Calculated properties

diarsenic triselenide, isolated sheet, uniaxial strain ε_xx = -0.8%, x ∥ shortest lattice vector by PBEsol -> lowest optical phonon at the zone centre (negative if imaginary) 22.54 cm⁻¹
wurtzite zinc monosulfide, applied [11-20]–[1-100] shear of +2.4% by PBE -> lowest optical phonon at the zone centre (negative if imaginary) 68.05 cm⁻¹
orthorhombic ordered Ge0.125Si0.875 [Pmm2], applied [100]–[010] shear of +3% by LDA -> lowest optical phonon at the zone centre (negative if imaginary) 108.8 cm⁻¹
rhombohedral magnesium germanium nitride [R3m] by PBEsol -> lowest optical phonon at the zone centre (negative if imaginary) 151.0 cm⁻¹
orthorhombic O3PbRb2 [Cmcm] by PBEsol -> lowest optical phonon at the zone centre (negative if imaginary) -73.35 cm⁻¹
orthorhombic BrClIn2O2 [Pmm2], applied [100]–[001] shear of +0.75% by PBE+D3(BJ) -> lowest optical phonon at the zone centre (negative if imaginary) 51.78 cm⁻¹, mean electronic relative permittivity 3.947
trigonal GeSSe [P3m1] by PBE+D3(BJ) -> lowest optical phonon at the zone centre (negative if imaginary) 142.3 cm⁻¹
MoP2 [P63/mmc] by PET-OMAD-S (machine-learned potential) -> lowest optical phonon at the zone centre (negative if imaginary) 90.58 cm⁻¹
monoclinic ordered Zr0.5Hf0.5Si2 [P2/c] by SevenNet-0 (machine-learned potential) -> lowest optical phonon at the zone centre (negative if imaginary) 75.09 cm⁻¹
C11b Al2Fe by PBEsol -> lowest optical phonon at the zone centre (negative if imaginary) 266.1 cm⁻¹
cubic Ba2BiTaO6 [Fm-3m], +0.75% uniaxial strain along [001] by PBE -> lowest optical phonon at the zone centre (negative if imaginary) -136.7 cm⁻¹
tetragonal ordered MgS0.5Se0.5 [P-4m2], under uniaxial strain of +1.6% in the [001] direction by PBEsol -> lowest optical phonon at the zone centre (negative if imaginary) 95.24 cm⁻¹, mean electronic relative permittivity 4.437, long-wavelength refractive index (mean over directions) 2.107, birefringence (extraordinary less ordinary index) 0.005
SrLaScO4 [I4mm] by MACE-MPA-0 (machine-learned potential) -> lowest optical phonon at the zone centre (negative if imaginary) -76.88 cm⁻¹
cubic lanthanum dihydride by AM05 -> lowest optical phonon at the zone centre (negative if imaginary) 826.5 cm⁻¹
LiPtInGa [F-43m] by PBEsol -> lowest optical phonon at the zone centre (negative if imaginary) 117.6 cm⁻¹
hexagonal CaLiP [P-62m] by AM05 -> lowest optical phonon at the zone centre (negative if imaginary) 148.1 cm⁻¹